First-principles data

Crystal; Symmetry; Theory; Result
SnCl4·5H2O; C2/c; r2SCAN+rVV10; "gap slope with pressure 46.8 meV/GPa; theoretical gap slope with log volume -0.87 eV; theoretical least direct gap slope with log volume -0.86 eV; hydrostatic bulk modulus 18.5 GPa"
YZnGe; P63/mmc; r²SCAN; formation energy -0.74 eV/atom
SrHfAs2; R-3m; r²SCAN; "reflectance (450 nm) 28 %; reflectance (550 nm) 45 %; reflectance (633 nm) 45 %; reflectance (650 nm) 45 %"
CsBeCrSe3; Cmcm; r2SCAN+rVV10; mean spins with what they induce (Cr) 3 μB
Y5In3S; P63/mcm; r²SCAN; density 5.65 g/cm³
NaAgAlF6; P42nm; r²SCAN; net magnetic moment 0.00 μB/atom
RbAuH; Cmmm; r2SCAN+rVV10; "bulk over shear modulus 2.59; longitudinal sound speed 2.10 km/s; transverse sound speed 1.06 km/s; mean sound speed 1.19 km/s; Debye temperature 123 K; minimum lattice thermal conductivity 0.29 W/(m K)"
KSbS3; P21; r2SCAN+rVV10 shifted to the HSE06 gap; "refractive index at long wavelengths 2.38; electronic permittivity 5.64; refractive index at 589 nm 2.62; birefringence at long wavelengths 0.260; birefringence at 589 nm 0.434; onset of direct absorption at 1 per μm 2.58 eV"
CdZn2(PO4)2; P-1; r²SCAN; "field gradient Vzz (Cd) 22.6 ×10²¹ V/m²; field gradient's asymmetry (Cd) 0.40; field gradient Vzz (Zn) -1.90 ×10²¹ V/m²; field gradient's asymmetry (Zn) 0.91; quadrupole coupling size (Zn) 5.60 MHz; highest NQR line (Zn) 1.50 MHz"
Pu2ZnSi3; Fmmm; r²SCAN; "mean Bader charge (Pu) 1.28 e; mean Bader charge (Zn) -0.41 e; mean Bader charge (Si) -0.71 e"
Ra2UHfO6; Fm-3m; HSE06; theoretical least direct gap 2.67 eV
Ca3Cu4Al2; C2/m; r²SCAN; resistivity times mean free path along worst axis 33.6 ×10⁻¹⁶ Ω m²